Calculated properties

We ran DFT (LDA) on antipolar orthorhombic (Pbca) HfO2 co-doped with 3.12 cat.% Sc and 3.12 cat.% Nb (stress-free, one quasi-random Hf30ScNbO64 cell) (remark: not checked against measurements) and found that its shortest edge of the pseudocubic cell is 4.943 Å, its middle edge of the pseudocubic cell is 4.997 Å and its longest edge of the pseudocubic cell is 5.172 Å.
We ran ωB97M-V//r2SCAN+rVV10 with a CCSD(T) cluster correction on the etch step (*O)2SiF2 + HF(g) + H2O(g) → (*O)SiF3 + *OH + H2O(g) (HF breaking the Si-O back bond, with H2O as the proton's relay; once the site has reacted with 1 HF) on amorphous SiO2 slab with an areal density of 4.1 OH per nm² (at a site where one Si atom starts bonded to F at 1.57, F at 1.58, O at 1.59, O at 1.61 Å, 1.45 nm² cell) (remark: r2SCAN+rVV10 missed its lab check on barriers; one patch of a glass that a learned potential made; one site of one small amorphous model; the surface is metastable, as it has a lower form) and found that its activation barrier (from the adsorbed state) is 0.68 eV, its transition-state energy (relative to the separated reactants) is -0.60 eV, its reverse barrier (from the adsorbed products) is 0.46 eV and its overall barrier (largest rise from any state to a later one, desorption included) is 0.73 eV.
We ran vdW-DF2 on CF2 adsorbed on Ru(0001), with a quarter layer of O in hcp hollows (2×2) (coverage 0.99 per nm², reacted: split into CF (on Ru) and F (on Ru), 1 C-F bond opened) (remark: not checked against measurements; other products may be lower) and found that its reactive adsorption energy from the gas (negative if exothermic) is -2.78 eV.
We ran r2SCAN-D4/SMD//B3LYP-D4 on H3PO4-assisted hydrolysis of the Si–O bond in the SiO2 cluster model SiF3-OSi(OH)3 in aqueous solution (3 further explicit waters, etchant at 1 mol/L, associative path) (remark: this method missed its lab check) and found that its Gibbs energy of the product complex relative to the separated reactants (25 °C) is 12.1 kJ/mol.
When a Ga atom (bonded to 5 O; 2.69 Å from the defect) at interstitial H (charge -1; as H on metal; nearest metals In at 1.9 Å, In at 1.9 Å, Ga at 2.7 Å, Ga at 2.8 Å and Ga at 3.3 Å) in amorphous ternary oxide containing indium and gallium in a mole ratio of 1 to 2 is calculated with LAK on r2SCAN geometries (remark: such values missed their lab check; a learned potential made the glass; usually not the lowest form at this charge; the sign means little, as η is near 1), the quadrupole coupling C_Q of ⁷¹Ga is -16.5 MHz.
When a Zn atom (neighbours O at 1.92, 1.95, 1.95 and 2.18 Å; nearest metal Zn at 2.84 Å; 3.42 Å from the defect) at an O vacancy (charge +2; the missing O was bonded to 4 Zn; nearest metals Zn at 2.3 Å, Zn at 2.7 Å, Zn at 2.8 Å, Zn at 3.4 Å and Zn at 3.7 Å) in amorphous ternary oxide containing gallium and zinc in a mole ratio of 1 to 5 is calculated with LAK on r2SCAN geometries (remark: such values missed their lab check; a learned potential made the glass), the quadrupole coupling C_Q of ⁶⁷Zn is 29.2 MHz and the field-gradient asymmetry η is 0.08.
When Ti on W's site beside a vacancy of Se in free-standing monolayer 2H-WSe2 is calculated with dielectric-dependent range-separated hybrid r2SCAN, the most stable charge with Fermi level in mid gap is -1 e, the highest stable charge is 1 e and the lowest stable charge is -2 e.
When a freestanding 0.63-nm-thick (110)-oriented thin film of cubic RhAl in Pm-3m (3 atomic layers, with 8 O atoms/nm² adsorbed in an ordered layer on the top face, 300 K, current along [1-10]) is calculated with RPBE on rescaled r2SCAN geometries (remark: not checked against measurements), the ballistic conductance per width is 2.87 G₀/nm, the ballistic conductance per cross-sectional area is 0.348 ×10¹⁵ S/m², the ratio to the bulk's ballistic conductance per area is 0.828, the ratio to the bulk's conductivity (at the same constant relaxation time) is 0.277 and the ratio to the clean film's ballistic conductance (along the same crystal direction) is 0.525.
We ran r2SCAN on r2SCAN+rVV10 geometries on a surface O atom (bonded to 2 Hf, and to Mo of the adsorbate; 0.2 Å above the adsorbate-free surface's top heavy atom) beside intact adsorbed MoO2Cl2 on clean monoclinic HfO2(-111) surface (coverage 0.76 per nm²) and found that its Bader charge of O (ground state) is -1.14 e and its Bader charge of O (with the core hole, counting its charge) is -0.74 e.
When a single Cu atom on free-standing 1L 1H-MoS2 with one S vacancy in the upper face at ε = +6% (biaxial tension) is calculated with r2SCAN+rVV10 (remark: not checked against measurements; from below, a trap on the path costs more to leave), the barrier to pass through the sheet from where it lands (from above) is 1.12 eV and the barrier to pass through the sheet from where it lands (from below) is 0.43 eV.
When the reaction AsH3(g) → AsH2* + H* (dissociative adsorption) at the two atoms of one dimer (bare Si and bare Si) on clean Si(001)-2x1, one Sb in the nearest non-bonded like site of the top layer (2.36 nm² cell) is calculated with transition-state theory on RPBE//r2SCAN+rVV10 (remark: r2SCAN+rVV10 missed its lab check on barriers), the log10 of the rate constant of crossing the barrier in s⁻¹ (from the adsorbed state, 800 °C) is 10.6.
We ran PBEsol on HSE06 geometries on interstitial O next to interstitial O in 4H-SiC in P63mc (4H polytype, charge +1, spin 1/2, about Cs symmetry, nucleus: C with 1 O at 1.39 Å and 2 Si at 1.81 Å, with the most spin) (remark: this charge is never the stable one) and found that its isotropic ¹³C hyperfine coupling a is 76.7 MHz, its axial ¹³C hyperfine coupling b (A∥ = a + 2b) is 66.4 MHz and its net spin on the atom (in its Voronoi cell) is 0.634 electrons.
When MoCl3* → MoCl2* + Cl* on the Si-terminated Mo3Si(110) surface is calculated with harmonic transition-state theory on rev-vdW-DF2 (remark: this method missed its lab check on barriers; no saddle was found on the path), the log10 of the forward rate constant in s⁻¹ (200 °C) is 11.2, the log10 of the forward rate constant in s⁻¹ (300 °C) is 11.7, the log10 of the forward rate constant in s⁻¹ (400 °C) is 12.0 and the log10 of the backward rate constant in s⁻¹ (300 °C, per site at unit coverages) is 11.5.
When the reaction Ni2Si(s) + SiH4(g) → 2 NiSi(s) + 2 H2(g) is calculated with optB88-vdW//rev-vdW-DF2 (remark: not checked against measurements), the electronic reaction energy is -0.48 eV, the reaction free energy with each gas at 1 bar (200 °C) is -0.97 eV, the reaction free energy with each gas at 1 bar (300 °C) is -1.06 eV and the reaction free energy with each gas at 1 bar (400 °C) is -1.16 eV.
We ran HSE06 + transition-state theory with a kT/h prefactor on an N dangling bond (backed by two Si and one Ga) near the interface of Si3N4 on the polar faces of GaN (1.5 Å into the amorphous Si3N4 from interface 1, the Ga face, (0001), of GaN against Si3N4, total charge 0, reaction: N-H → bare N + H on a nearby anion) (remark: one path at one site in one model; not checked against measurements) and found that its log10 of the zero-point-corrected forward rate per second (at 125 °C) is 9.6, its log10 of the zero-point-corrected forward rate per second (at 400 °C) is 11.2, its log10 of the zero-point-corrected reverse rate per second (at 125 °C) is 11.0 and its log10 of the zero-point-corrected reverse rate per second (at 400 °C) is 12.0.
We ran ωB97M-V//PBE0-D3(BJ) on the gas-phase reaction TiCl2(NMe2)2 → TiCl2(NMe2) + NMe2 (remark: not checked against measurements; unsure, as CCSD(T) disagrees) and found that its bond dissociation enthalpy at 298 K is 290.4 kJ/mol, its Gibbs energy of reaction at 298 K and 1 bar is 235 kJ/mol, its Gibbs energy of reaction at 500 K and 1 bar is 197 kJ/mol and its Gibbs energy of reaction at 700 K and 1 bar is 160 kJ/mol.
We ran DFT-HSE06 on a nitrogen dopant on an oxygen site (NO) in C-type Y2O3 (charge +2, spin 1/2, about C1 symmetry, nucleus: O with 4 Y at 2.19 to 2.35 Å, 4.61 Å from the atom with the most spin) and found that its isotropic ¹⁷O hyperfine coupling a is -2.25 MHz, its axial ¹⁷O hyperfine coupling b (A∥ = a + 2b) is -1.17 MHz, its quadrupole coupling eQVzz/h of ¹⁷O is -0.85 MHz, its field-gradient asymmetry η is 0.54, its net spin on the atom (in its Voronoi cell) is 0.007 electrons and its net p spin on the atom (in its PAW sphere) is 0.006 electrons.
We ran one-shot HSE06 on r2SCAN+rVV10 orbitals and geometries on a polar o-phase (Pca21) ZrO2 (101) film with 8 layers of metal ions and vacuum on both sides (polar axis c, with 1 × (O²⁻ added on the positive face and O²⁻ taken off on the negative face) per 37 Å² cell) (remark: not checked against measurements; the k-mesh can miss a band edge) and found that its ionisation energy (polarization's positive face) is 7.25 eV, its ionisation energy (polarization's negative face) is 6.04 eV, its electron affinity (polarization's positive face) is 2.59 eV, its electron affinity (polarization's negative face) is 1.38 eV and its theoretical band gap (counting any surface states) is 4.66 eV.
We ran PBE0-D3(BJ)//ωB97X-D3(BJ) on the gas-phase ion-pair formation e⁻ + AlMeBr2 → AlMeBr⁺ + Br⁻ + e⁻ (remark: not checked against measurements) and found that its thermochemical threshold energy at 0 K is 7.93 eV.
When the gas-phase dissociation AlH2(SiMe3) → AlH2 + SiMe3 is calculated with B2GP-PLYP-D3(BJ)//ωB97X-D3(BJ) (remark: not checked against measurements), the bond dissociation energy at 0 K is 2.88 eV.
We ran rev-vdW-DF2 on an ordered monolayer of the carboxylic acid C19H38O2 (R-COOH → RCOO* + H*, R = octadecyl, H* on a surface anion) on bare α-Al2O3(0001) (5.11 molecules per nm², 1 per cell) (remark: this kind of calculation missed its lab check; such tilts were far too large) and found that its tilt of the tails from the surface normal is 26 degrees.
When gas-phase silyl group transfer between TiBr4 and Si2Cl6 producing Ti(SiCl3)Br3 and SiBrCl3 is calculated with CCSD(T)//ωB97X-D3(BJ) (remark: not checked against measurements), the reaction enthalpy at 298 K is 73.1 kJ/mol.
We ran RPBE//r2SCAN+rVV10 on the reaction BuCHCH2 → C6H11* + H* (by C-H scission; BuCHCH2 = 1-hexene) on clean Mo(110) (1.12 nm² cell) (remark: r2SCAN+rVV10 missed its lab check on barriers) and found that its activation barrier (from the adsorbed state) is 0.59 eV and its transition-state energy (relative to the separated reactants) is 0.05 eV.
When a vacancy of Ga in wurtzite GaN in P63mc (charge -2, spin 1/2, about Cs symmetry, nucleus: Ga with 4 N at 1.95 to 1.96 Å, 3.49 Å from the atom with the most spin) is calculated with DD-PBE0 on HSE06 geometries (remark: the isotropic part lacks core polarization), the isotropic ⁶⁹Ga hyperfine coupling a is -7.51 MHz and the axial ⁶⁹Ga hyperfine coupling b (A∥ = a + 2b) is 0.46 MHz.